DD-r2SCAN gives the Fe interstitial (Feᵢ) in α-quartz SiO₂ (P3₂21, #154) (lowest-energy structure taken separately for each charge) (remark: the supercell may bias an open shell's anisotropy; not checked against measurements) a sensitivity of the defect formation energy to biaxial tensile strain in the (001) plane, charge state +1, electron chemical potential at the VBM of -63 meV/%, a lowest slope of formation energy vs. tensile strain among defect orientations, uniaxial stress along [100], charge +1, Fermi level at the valence band maximum of -46 meV/% and an upper limit over orientations of the formation energy vs. tensile strain slope, uniaxial stress along [100], charge +1, Fermi energy at the valence band edge of -16 meV/%.
r2SCAN+rVV10 gives Ga-substituted m-phase Hf₀.₅Zr₀.₅O₂ (P21/c) with a Ga cation fraction of 12.5% and a compensating O-vacancy fraction of 3.12% (0% biaxial strain relative to the polar phase's (001) plane, lowest-energy orientation for this phase, one Hf₁₄Zr₁₄Ga₄O₆₂ SQS cell) an effective coordination number of oxygen of 3.3 and a mean bond length at O sites of 2.104 Å.
r2SCAN+rVV10 gives La-doped wurtzite AlN with La on 8.33% of cation sites ((0001) film, biaxial strain ε = 0%, one quasi-random cation arrangement in an Al₄₄La₄N₄₈ cell) (remark: this method missed its lab check) a high-frequency relative permittivity ε∞ perpendicular to c of 4.67 and an ε∞,∥ of 4.82.
PBEsol (partly with r2SCAN force constants) + T-matrix and Boltzmann transport predicts that In at a substitutional site (In_{Si}) in c-Si (q = -1, defect density 1×10²⁰ cm⁻³, without phonon-carrier scattering) (remark: the same calculation in r2SCAN missed its lab check on dopants that give free carriers) has a reduction in lattice thermal conductivity at 300 K of 53 % and an extra thermal resistivity at T = 300 K of 8.6 m K/kW.